First-principles data

[DFT (PBEsol)] KRbZnSnTe4 (I222, no. 23) (remark: doubtful): static dielectric constant ε0 = 13
[DFT (PBEsol)] KAuCdS2 (P2/c): static dielectric constant ε0 = 10
[r2SCAN meta-GGA] MgZnO2 (R-3m, no. 166): static dielectric constant ε0 = 16
[DFT (PBEsol)] CaPtH4 (Immm, no. 71): static dielectric constant ε0 = 16
[r2SCAN meta-GGA] La4Si3GeO14 (Pm, no. 6), same cell size and shape as Y4Si3GeO14: static dielectric constant ε0 = 13
[r2SCAN+D3(BJ)] chalcopyrite LiInTe2, biaxial ε∥ = +0.8%, (110) plane: static dielectric constant ε0 = 9; vs experiment: unstrained LiInTe2 (tetragonal, I-42d): static permittivity 7.9
[r2SCAN meta-GGA] MgZnGe2P4 (I-4, no. 82), same cell size and shape as MgCdGe2P4: static dielectric constant ε0 = 12
[DFT (PBEsol)] Be2Cd2SeTe3 (Amm2, no. 38) (remark: doubtful): static dielectric constant ε0 = 11
[DFT (PBEsol)] Al5NP3As (Imm2) (remark: doubtful): static dielectric constant ε0 = 12
[r2SCAN meta-GGA] RbLiGeF6 (P312, no. 149), same cell size and shape as CsLiGeF6: static dielectric constant ε0 = 6
[r2SCAN meta-GGA] Hf2ZrTiO8 (Cmm2, no. 35), biaxial ε∥ = +1.2%, (001) plane: static dielectric constant ε0 = 78
[DFT (PBEsol)] SrTeF6 (C2/m, no. 12): static dielectric constant ε0 = 6
[DFT (PBEsol)] Sc3InGaN5 (R3m, no. 160): static dielectric constant ε0 = 45
[DFT (PBEsol)] CsRbHOF (Cm): static dielectric constant ε0 = 12
[r2SCAN meta-GGA] FrNa2AsS4 (I-42m, no. 121), biaxial ε∥ = +2.25%, (100) plane: static dielectric constant ε0 = 7
[r2SCAN+D4] AlAs, biaxial ε∥ = +2%, (111) plane: static dielectric constant ε0 = 10; vs experiment: unstrained AlAs (F-43m): static permittivity 10.06 (300 K)